{"compound": "L12 Rh3Ta", "method": "PBE", "DOS within ~0.2 eV of EF [states/eV per atom]": 0.558, "avg. Fermi velocity vF [10⁵ m/s]": 5.103, "isotropic shear modulus μ (Hill approximation) [GPa]": 153.0, "isotropic Young's modulus in the Voigt–Reuss–Hill (VRH) scheme [GPa]": 384.5, "C11 [GPa]": 412.2, "C12 [GPa]": 188.6}
{"compound": "NiRuGeSi", "space_group": "Pm, monoclinic", "system": "-2% biaxial strain in the (001) plane", "method": "PBEsol", "remark": "doubtful", "DOS within ~0.2 eV of EF [states/eV per atom]": 0.308}
{"compound": "CrMnPBi", "space_group": "P3m1, trigonal", "method": "PBEsol", "DOS within ~0.2 eV of EF [states/eV per atom]": 0.744, "avg. Fermi velocity vF [10⁵ m/s]": 2.792, "DOS spin polarization near EF [%]": -3.32, "largest local magnetic moment (spin contribution) [μB]": 2.447}
{"compound": "CeRuPO", "space_group": "P4/nmm", "method": "PBEsol", "remark": "doubtful: the average over energy may be far from the value at the Fermi level itself, and can even change the other way", "DOS within ~0.2 eV of EF [states/eV per atom]": 1.245, "DOS spin polarization near EF [%]": 60.33}
{"compound": "NbTiSi2", "space_group": "Cmmm, orthorhombic", "system": "-2.4% biaxial strain in the (001) plane", "method": "LAK", "DOS within ~0.2 eV of EF [states/eV per atom]": 0.458, "strain energy [meV per atom]": 13.27, "average in-plane stress (σxx + σyy)/2 (tensile > 0) [GPa]": -5.233}
{"compound": "Cu3Au", "space_group": "Pm-3m", "system": "on the lattice of Ag3Au", "method": "revPBE", "DOS within ~0.2 eV of EF [states/eV per atom]": 0.374}
{"compound": "TiSi", "space_group": "Cmmm", "method": "WC", "DOS within ~0.2 eV of EF [states/eV per atom]": 0.536}
{"compound": "aluminum diboride", "space_group": "P6/mmm, hexagonal", "system": "+2.25% biaxial strain in the (10-10) plane, other dimensions held", "method": "WC", "remark": "doubtful", "DOS within ~0.2 eV of EF [states/eV per atom]": 0.132}
{"compound": "La2PdCoSi4", "space_group": "Amm2", "system": "at 4 GPa", "method": "PBEsol", "DOS within ~0.2 eV of EF [states/eV per atom]": 0.358}
{"compound": "NbMoHf2N4", "space_group": "P-6m2, hexagonal", "method": "WC", "DOS within ~0.2 eV of EF [states/eV per atom]": 0.424}
{"compound": "Mo2Ru3", "space_group": "R-3m", "system": "+2% biaxial strain in the (10-10) plane", "method": "PW91", "DOS within ~0.2 eV of EF [states/eV per atom]": 1.226}
{"compound": "cubic tantalum nitride", "method": "optB86b-vdW", "DOS within ~0.2 eV of EF [states/eV per atom]": 0.406, "avg. Fermi velocity vF [10⁵ m/s]": 9.893}